DFT results

Sn3PbSe2Te2 (Fmm2)
functional: DFT (r2SCAN)
density: 6.463 g/cm³
mean distance to the nearest neighbour: 2.959 Å
lattice constant a: 8.767 Å
lattice constant b: 12.48 Å
lattice constant c: 9.172 Å
mean distance from Pb to its 6 nearest neighbours: 3.173 Å